First-principles data

Task: estimate the r²SCAN+rVV10 result for the band of the N-H stretch of weakly hydrogen-bonded NH bonded to two Si (one mode per cell) at the reacting site after the step N-H* + SiMe3(NMe2) → N-SiMe3* + HNMe2 on silicon (100)-(2×1) surface with one NH$_2$ group and one hydrogen atom per dimer and the groups lined up on one side of the row (cell covering 1.2 square nanometres) (remark: the product may have lower forms).
Answer: average length of the stretching bonds 1.022 angstrom, Cartesian force constant of the bonded pair projected onto the bond axis 38.3 eV/Å² and hydrogen-bonded H···N separation 2.26 angstrom

Task: estimate the r²SCAN+rVV10 result for the band of the Si-O stretch of OH bonded to Si (mixed with the motion of the slab's own bonds; 4 modes per cell) at the reacting site before the step O-H* + SiMe2(NMe2)2 → O-SiMe(NMe2)2* + CH4 on amorphous SiO2 with 4.1 OH per nm² (1.5 nm² cell) (remark: one small patch, and a learned potential made the glass).
Answer: average length of the stretching bonds 1.619 angstrom, Cartesian force constant of the bonded pair projected onto the bond axis 28.0 eV/Å² and contribution of the assigned motion to the band 62 %